r²SCAN gives Pd3NiSb2 (Cmc21) a modulus of rigidity of 40 GPa and an E of 109 GPa.
r²SCAN predicts that Ni2As (Cmc21) has a modulus of rigidity of 57 GPa and an E of 154 GPa.
r²SCAN gives Ir7MnSr24O48 (P-1) a modulus of rigidity of 47 GPa and an E of 121 GPa.
r²SCAN predicts that PtLaSi (P213) has a modulus of rigidity of 28 GPa and an E of 79 GPa.
r2SCAN+rVV10 predicts that HoAsSe (Pnma) has a modulus of rigidity of 58 GPa and an E of 142 GPa.
r²SCAN gives CrNi15Sb4 (P21/m) a modulus of rigidity of 66 GPa and an E of 177 GPa.
r²SCAN predicts that Pb3CuLa5 (P63/mcm) has a modulus of rigidity of 24 GPa and an E of 61 GPa.
r²SCAN predicts that IrSbTe (P213) has a modulus of rigidity of 89 GPa and an E of 218 GPa.
r²SCAN gives AlFe8Ta2Ti (P3m1) a modulus of rigidity of 94 GPa and an E of 236 GPa.
r²SCAN gives pyrochlore cadmium pyroniobate a modulus of rigidity of 86 GPa and an E of 221 GPa.
r²SCAN predicts that YCa2SbO6 (P21/c) has a modulus of rigidity of 81 GPa and an E of 206 GPa.
r²SCAN predicts that HfMgN2 (R-3m) has a modulus of rigidity of 144 GPa and an E of 347 GPa.
r²SCAN predicts that ZnBaB2O5 (C2) has a modulus of rigidity of 25 GPa and an E of 66 GPa.
r2SCAN+rVV10 gives Mg2SrSb2 (P-3m1) a modulus of rigidity of 30 GPa and an E of 72 GPa.
PBEsol gives Ni3Ta4 (P6/mmm) a modulus of rigidity of 126 GPa and an E of 319 GPa.
r²SCAN gives VZn2BiO6 (P-1) a modulus of rigidity of 34 GPa and an E of 89 GPa.